Computed values

## CsKC2N10O4 (P1)
DFT-LDA results
calculated band gap E_g: 2.73 eV

## MnAu₂Ag (I4̄m2, #119), (1 0 0) face, 8.0 Å thick film
r²SCAN results
largest atomic spin magnetic moment: 4.551 Bohr magnetons

## CaPtPdAl₂ (P4/nmm, #129), neutral Al vacancy (5-fold site), 30-atom supercell, referenced to the pure elements
GGA-PBEsol results
formation energy: 1.88 eV

## Ca2In4O7N (P1), far pair
r²SCAN results
total magnetization of the cell: 2 Bohr magnetons
largest atomic spin magnetic moment: 0.523 Bohr magnetons

## zinc germanium nitride (R3m, #160), neutral Ge vacancy, 28-atom host supercell
r²SCAN results
average outward displacement of the defect's nearest neighbors: 0.304 angstrom
greatest distance moved by any host atom: 0.431 angstrom

## KNaTeBr₆ (P312, #149)
r²SCAN results
remark: doubtful
direction-averaged hole mass m_h (harmonic mean): 3.841 m_e

## Sc₃GaO₆ (R3̄, #148), substitutional Hf on the Sc site, substitution level 1/12
TM results
remark: doubtful: it includes the strain energy of another functional's geometry
energy of substitution: 1.73 eV

## ScHfN₂ (P4/mmm, #123), (1 1 0) face, 6.7 Å thick film
GGA-PBEsol results
work function: 2.21 eV

## TiPtGe₂ (Pmc2₁, #26), (0 1 0) face, 12.9 Å thick film
GGA-PBEsol results
surface energy: 1.53 J/m²

## BiSbOS₂ (Cm, #8)
r²SCAN results
remark: doubtful
direction-averaged hole mass m_h (harmonic mean): 0.940 m_e

## Ti₆N₂O (P3̄1m, #162), (101̄0) face, 17.8 Å thick film
vdW-DF3-opt2 results
work function: 3.49 eV

## sulphotsumoite (Bi₃Te₂S), substitutional Ni on the Bi site (next to 3 S), substitution level 1/18
rVV10 results
remark: doubtful: the moment doesn't fit the electron count, so bands are partly filled on this k-mesh
total magnetization of the cell: 1.649 Bohr magnetons
largest atomic spin magnetic moment: 1.121 Bohr magnetons

## CaLa₂RuO₆ (P2₁/c, #14)
HSE results
calculated energy gap between occupied and unoccupied states: 1.958 eV
largest atomic spin magnetic moment: 1.367 Bohr magnetons

## Ti₂CrTa₃C₆ (P1̄, #2)
GGA-PBEsol results
near-Fermi-level density of states (DOS, window half-width ≈ 0.4 eV): 0.361 states/eV per atom
degree of spin polarisation around E_F: 11.05 %
largest atomic spin magnetic moment: 1.435 Bohr magnetons

## Ba₃ScZr₂O₉ (P3̄m1, #164), substitutional Ca on the Ba site (site 2 of 2), substitution level 1/6
r2SCAN+SOC results
energy of substitution: 0.75 eV

## MgCoCrS₄ (Imma, #74), substitutional Nb on the Cr site, substitution level 1/4
r²SCAN results
unit cell dimension a: 7.104 angstrom
b-axis lattice constant: 7.153 angstrom
cell parameter along the c axis: 9.926 angstrom
average nearest-neighbor distance at the 6-coordinate dopant site: 2.489 angstrom
relative change in volume per atom: 1.605 %

## HfGaAl₂ (I4/mmm, #139), substitutional Cd on the Al site, substitution level 1/18
HSE results
near-Fermi-level density of states (DOS, window half-width ≈ 0.4 eV): 0.263 states/eV per atom

## MgHf₂C (R3m, #160), (112̄0) face, 9.8 Å thick film
HISS results
near-Fermi-level density of states (DOS, window half-width ≈ 0.2 eV): 0.513 states/eV per atom

## Zr₃TiN₄ (I4/mmm, #139), substitutional Hf on the Zr site (site 1 of 2), 16.7% Hf substitution
r²SCAN results
unit cell dimension a: 4.514 angstrom
cell parameter along the c axis: 8.989 angstrom
average nearest-neighbor distance at the 6-coordinate dopant site: 2.226 angstrom
relative change in volume per atom: -0.505 %

## Mg₄Ru₂AlIn (C2/m, #12)
GGA-PBEsol results
E_f: -0.10 eV atom⁻¹

## FePdP (P4/nmm, #129), (1 0 0) face, 7.2 Å thick film
MGGAC results
net magnetization: 0.81 Bohr magnetons per atom

## Li₂CaMgCl₆ (R3, #146), substitutional Zn on the Ca site, substitution level 1/4
r²SCAN results
unit cell dimension a: 6.427 angstrom
cell parameter along the c axis: 17.72 angstrom
average nearest-neighbor distance at the 6-coordinate dopant site: 2.518 angstrom
relative change in volume per atom: -2.331 %

## V5Pd (C2/m), (100) surface, 13.3 Å film
SevenNet-0 (machine-learned potential) results
surface energy: 2.92 J/m²

## Bi₂Sb₄Se₃Te₆ (Cm, #8), ultrathin sheet, 1-layer-thick film
PBEsol+D3(BJ) results
conduction-band effective mass: 0.10 m_e